clean TiN(100), reaction Mo(MeCp)(CO)2(NO) → O* + C8H7MoNO2* (Mo(MeCp)(CO)2(NO) = dicarbonyl(methylcyclopentadienyl)(nitrosyl)molybdenum) at a full inhibitor layer of acetic acid (bound by AcOH → C2H3O2* + ½ H2; 5.6 per nm²), less one molecule per cell,, 1.78 nm² periodic slab model by r2SCAN+rVV10 (remark: not checked against measurements) -> E$_{TS}$ − E(separated reactants) -0.88 eV, transition-state energy difference between the inhibited and uninhibited surfaces (inhibited − uninhibited, each at its best site) 1.63 eV
a-SiO$_2$ slab with 4.1 surface OH per nm², reaction [C4H7O2]* + Ru(EtCp)2 → EtCp* + [C4H7O2]Ru(EtCp) (Ru(EtCp)2 = bis(ethylcyclopentadienyl)ruthenium) at a full inhibitor layer of butanoic acid (bound by nPrCOOH + OH* → C4H7O2* + H2O; 3.4 per nm²), less one molecule per cell,, 1.45 nm² periodic slab model by HSE06-D3(BJ)//r2SCAN+rVV10 (remark: not checked against measurements; from a constrained structure, not a true saddle; one patch of a glass that a learned potential made; the slab has a lower form) -> E$_{TS}$ − E(separated reactants) 3.49 eV, activation barrier from the adsorbed state 4.28 eV
clean W(110) surface, reaction [C4H10O3P]* + MoCl5 → Cl* + [C4H10O3P]MoCl4* at a full inhibitor layer of butylphosphonic acid (bound by BuPO3H2 → PC4H10O3* + ½ H2; 5.4 per nm²), less one molecule per cell,, 1.48 nm² periodic slab model by rev-vdW-DF2//r2SCAN+rVV10 (remark: not checked against measurements; the reference layer relaxed to a lower form; the top may be a constrained point on the way into the layer) -> E$_{TS}$ − E(separated reactants) -1.57 eV
clean Ru(0001) surface, reaction Ru(EtCp)(dmpd) → C14H19Ru* + H* (by C-H scission; Ru(EtCp)(dmpd) = (2,4-dimethylpentadienyl)(ethylcyclopentadienyl)ruthenium) at a full inhibitor layer of trimethoxy(propyl)silane (bound by Si(nPr)(OMe)3 → SiC6H15O3* + ½ H2; 1.9 per nm²), 1.57 nm² periodic slab model by rev-vdW-DF2//r2SCAN+rVV10 (remark: not checked against measurements; an unconfirmed saddle) -> E$_{TS}$ − E(separated reactants) 1.38 eV, activation barrier from the adsorbed state 2.01 eV, transition-state energy difference between the inhibited and uninhibited surfaces (inhibited − uninhibited, each at its best site) 2.54 eV
hydrogenated amorphous Si network (H$_{12}$Si$_{108}$) in which 10% of the atoms are H, reaction Si-Si + H2O → Si-OH + H-Si of one molecule with one Si-Si bond, at a 2.35 Å bond chosen as representative, where the Si under attack is bound to 4 Si and the departing Si to 4 Si, the latter's back bonds at 98°, 100° and 102° to the bond by PBE0-D3(BJ) on r2SCAN+rVV10 geometries (remark: barely checked against measurements; a learned potential made the glass; other bonds change too; some cells of the glass have a lower form; probably about 0.2 eV too low, to judge by coupled cluster on molecules; the highest of 3 saddles) -> saddle-point energy (isolated molecule + pristine glass taken as zero) 2.09 eV
amorphous Al2O3 with 7.2 OH per nm², reaction [C5HF6O2]* + Mo(CO)6 → [C5HF6O2]Mo(CO)5* + CO at a full inhibitor layer of hexafluoroacetylacetone (enol) (bound by Hhfac + OH* → C5HO2F6* + H2O; 2.7 per nm²), less one molecule per cell,, 1.11 nm² cell by rev-vdW-DF2//r2SCAN+rVV10 (remark: not checked against measurements; one patch of a glass that a learned potential made; the slab has a lower form) -> E$_{TS}$ − E(separated reactants) 1.53 eV, activation barrier from the adsorbed state 1.88 eV, ΔE, separated reactants → adsorbed products 1.36 eV, reaction energy including product desorption, relative to the separated reactants 1.37 eV
NH$_2$/NH-terminated amorphous Si$_3$N$_4$ (4.3 NH$_2$/nm², 4.3 NH/nm²), reaction N-[C4H8O]* + Hf(MeCp)2Me(OMe) → N-Hf(MeCp)2(OMe)* + [C4H8O]Me* (Hf(MeCp)2Me(OMe) = methoxo(methyl)bis(methylcyclopentadienyl)hafnium) at a full inhibitor layer of butanal (bound by butanal → C4H8O*; 0.9 per nm²), 1.16 nm² periodic slab model by HSE06-D3(BJ)//r2SCAN+rVV10 (remark: not checked against measurements; a structure isn't fully relaxed; from a constrained structure, not a true saddle; its edge-sharing tetrahedra may be unusually reactive; one patch of a glass that a learned potential made; the slab has a lower form) -> E$_{TS}$ − E(separated reactants) 3.43 eV, activation barrier from the adsorbed state 4.64 eV
a-HfO$_2$ slab with 6.7 surface OH per nm², reaction O-H* + HfCp2Cl2 → O-Hf(C5H5)2Cl* + HCl (HfCp2Cl2 = dichlorobis(cyclopentadienyl)hafnium) at a full inhibitor layer of acetylacetone (enol) (bound by Hacac + OH* → C5H7O2* + H2O; 3.3 per nm²), less one molecule per cell,, 1.19 nm² periodic slab model by rev-vdW-DF2//r2SCAN+rVV10 (remark: not checked against measurements; a higher saddle may lie on the way; from a constrained structure, not a true saddle; one patch of a glass that a learned potential made; the true top may be higher) -> E$_{TS}$ − E(separated reactants) 2.75 eV, activation barrier from the adsorbed state 3.33 eV, transition-state energy difference between the inhibited and uninhibited surfaces (inhibited − uninhibited, each at its best site) 3.09 eV
bare Cu(111), reaction SiH2I2 → SiHI2* + H*, 0.88 nm² cell by RPBE//r2SCAN+rVV10 (remark: r2SCAN+rVV10 missed its lab check on barriers) -> E$_{TS}$ − E(separated reactants) 0.46 eV
a-Ta$_2$O$_5$ slab with 4.7 surface OH per nm², reaction O-H* + MoO2Cl2 → O-MoO2Cl* + HCl at a full inhibitor layer of butylphosphonic acid (bound by BuPO3H2 + OH* → PC4H10O3* + H2O; 4.7 per nm²), less one molecule per cell,, 1.27 nm² periodic slab model by ωB97M-V//r2SCAN+rVV10 (remark: not checked against measurements; one patch of a glass that a learned potential made; the reference layer relaxed to a lower form; the slab has a lower form) -> E$_{TS}$ − E(separated reactants) 0.76 eV, activation barrier from the adsorbed state 2.06 eV, transition-state energy difference between the inhibited and uninhibited surfaces (inhibited − uninhibited, each at its best site) 1.88 eV, ΔE, separated reactants → adsorbed products -0.22 eV, reaction energy including product desorption, relative to the separated reactants -0.02 eV